Calculations on the boron–magnesium complex (B(C)–Mg(Si)) in 4H-SiC (on h-site C and h-site Si, spin moment 0 μB for charge +3 and 1 μB for charge +2, metastable state at charge +2) with DD-r²SCAN (remark: it has rearranged away from the named sites; the same atoms are lower as another defect; one charge is never the lowest (negative U)) yield a mass-weighted displacement ΔQ between the charge states (+3/+2) of 7.51 amu^½ Å and a largest displacement of an atom between the charge states (+3/+2) of 1.27 Å.